compound; system; functional; remark; core-level Ni 2p3/2 binding energy (from the Fermi level, calibrated to one measured line) [eV]
clean (010) face of orthorhombic NiSi (Pnma, shortest axis b); "surface Ni atom (bonded to 4 Si, and to C and Co of the adsorbate; 0.1 Å above the adsorbate-free surface's top heavy atom) beside intact adsorbed CoCp(CO)2, at a coverage of 0.89/nm²"; RPBE ΔSCF on r2SCAN+rVV10 geometries; "its lab check passed, but had no case like this; the thin slab distorts; the surface is metastable, as it has a lower form; partly dissociated, with a bond stretched by over 18%; its calibration, in a metal, may not carry over"; 853.02